Computed values

At the TASK level, an O vacancy near the interface of amorphous HfO2 on amorphous InGa3Zn2O8 (4.1 Å into the amorphous InGa3Zn2O8 from interface 1, at a site bonded to 1 Ga + 2 In) (remark: one site in one model; shallow levels aren't counted; a nearby site is lower; a lower structure may be missing) shows a stable charge with the Fermi level at the VBM of amorphous InGa3Zn2O8 of 2 e and a stable charge with the Fermi level at the CBM of amorphous InGa3Zn2O8 of 0.00 e.
According to TASK, an O vacancy with added 2 H near the interface of amorphous Al2O3 on amorphous InGa3Zn2O8 (5.2 Å into the amorphous Al2O3 from interface 1) (remark: one site in one model; shallow levels aren't counted; the passivant doesn't stay bonded at the defect) has a stable charge with the Fermi level at the VBM of amorphous InGa3Zn2O8 of 4 e and a stable charge with the Fermi level at the CBM of amorphous InGa3Zn2O8 of 2 e.